First-principles data

Ca3Ag2Sn in P-3m1 was studied in r2SCAN, where its bulk modulus B<sub>0</sub> equals 42 GPa.